Within r2SCAN+rVV10, trigonal ordered W0.75Mo0.25Te0.5SeS0.5 [P3m1] is found to have a mean Bader charge (W) of 1.00 e, a mean Bader charge (Mo) of 1.36 e, a mean Bader charge (Te) of -0.30 e, a mean Bader charge (Se) of -0.59 e and a mean Bader charge (S) of -0.70 e.
Within HSE06 hybrid DFT, orthorhombic Sb(SO4)F3 [P212121] is found to have a computed band gap of 5.0 eV.
trigonal sodium yttrium zinc chloride NaYZnCl6 [P-31c] was studied in r2SCAN+rVV10, where its computed band gap equals 5.0 eV.
Within r2SCAN meta-GGA, orthorhombic Ba3Ca4Au4 intermetallic [Immm] is found to have an elastic constant (C44) of 6.9 GPa, an elastic constant (C55) of 9.9 GPa and an elastic constant (C66) of 17.0 GPa.